Computed values

Task: estimate the rev-vdW-DF2 result for the reaction Al(CH3CH(CH2)CH3)(Me-amd)* → Al(CH3CH(CH2)CH3)* + Me-amd* on Al/Ru-terminated RuAl(110) (Me-amd: N,N'-dimethylacetamidinate).
Answer: Al-N bond length in the transition state (breaking bond) 2.56 angstrom, ν‡ (magnitude of the imaginary frequency, fixed slab) 73 cm^-1, net adsorbate charge at the transition state from Bader analysis 0.31 e and zero-point energy correction to the forward activation energy 0.03 eV

Q: What does rev-vdW-DF2 give for the reaction AlH(N(CH3)2)2* → AlH(N(CH3)2)* + N(CH3)2* on Al-terminated Ni2Al3(10-11)?
A: The Al-N bond length in the transition state (breaking bond) is 2.89 angstrom, the ν‡ (magnitude of the imaginary frequency, fixed slab) is 104 cm^-1, the net adsorbate charge at the transition state from Bader analysis is -1.23 e and the zero-point energy correction to the forward activation energy is -0.07 eV.